Computed values

| Compound | Symmetry | Method | CIE L* | Colour parameter a* | CIE 1976 b* coordinate | Colour coordinate C* (CIELAB) |
|---|---|---|---|---|---|---|
| SrRhPdSn2 | P4/nmm | r²SCAN | 82 | 2 | 10 | 11 |
| Y₃Ru₃InGa₈ | Pm3̄m, No. 221 | r²SCAN | 78 | -2 | 3 | 4 |
| Pd₄Zn₃ | R3̄, No. 148 | r²SCAN | 80 | 1 | 4 | 4 |
| TiCoRhSn | F4̄3m, No. 216 | r²SCAN | 78 | -1 | 1 | 2 |
| Gd₂Ni₂Cu | Immm, No. 71 | r²SCAN | 79 | 1 | -1 | 1 |
| TaNiIr | C2/m, No. 12 | r²SCAN | 77 | 1 | -1 | 1 |
| HfNbSe₄ | C2/m, No. 12 | r2SCAN+rVV10 | 64 | 4 | 8 | 9 |
| Sr₂PdAu₃Al₄ | P4̄m2, No. 115 | r²SCAN | 85 | -2 | 2 | 3 |
| CoPd₃ | P4/mmm, No. 123 | r²SCAN | 86 | 1 | 3 | 3 |
| La2Ru2Al3 | C2/m | r²SCAN | 78 | 2 | 2 | 3 |
| Li₄Pd₃Si | R32, No. 155 | r²SCAN | 77 | 1 | 0.00 | 1 |
| CoSe2 | P-3m1 | r2SCAN+rVV10 | 75 | 3 | -1 | 3 |
| ZrPd₆Te | P4/mmm, No. 123 | r²SCAN | 78 | -2 | 0.00 | 2 |
| Hf2ZrTiN | P4/mmm | r²SCAN | 74 | 2 | 4 | 4 |
| Ba2Pt2Au | C2/c | r²SCAN | 72 | 1 | 2 | 2 |
| WCr | Imma | r²SCAN | 81 | 1 | -1 | 1 |
| NiIn₄ | Im3̄m, No. 229 | r²SCAN | 85 | 3 | -1 | 3 |
| La2NiRhZn4 | Amm2 | r²SCAN | 78 | -2 | -1 | 2 |
| AgZn₃Ga₁₂ | C2/m, No. 12 | r²SCAN | 94 | 1 | -1 | 1 |
| BaAuSb | P6̄m2, No. 187 | r2SCAN+rVV10 | 75 | -3 | 12 | 13 |
| Ca2Pd3PtSb4 | P-4m2 | r²SCAN | 73 | 14 | 13 | 19 |
| Y₃CuAg₂ | P4/mmm, No. 123 | r²SCAN | 70 | 6 | 7 | 10 |
| Hf₂GaBi₃ | P4̄m2, No. 115 | r²SCAN | 76 | -3 | 0.00 | 3 |
| Y₃Pt₅Cu₂ | P4/mbm, No. 127 | r²SCAN | 80 | 1 | 5 | 5 |